DFT results

β-GaS (space group P6_3/mmc, no. 194), Se replacing S, growth conditions most conducive to defect formation; r2SCAN+rVV10 with HSE06 band edges; formation energy with the Fermi level at midgap: 0.03 eV
monoclinic Cu2SiS3, vacant Cu site, 4a site (0, 0.09, 0), most favorable growth conditions for the defect; r2SCAN with HSE06 band edges; formation energy with the Fermi level at midgap: -0.01 eV
orthorhombic CuHgSeBr (space group Pmma, no. 51), vacant Se site, equilibrated with the crystal's decomposition phases; r2SCAN+rVV10 with HSE06 band edges (remark: further charges may be stable); formation energy with the Fermi level at midgap: 0.96 eV
tetragonal ZrO2, Ni interstitial, growth conditions most conducive to defect formation; r2SCAN with HSE06 band edges (remark: further charges may be stable); formation energy with the Fermi level at midgap: 2.20 eV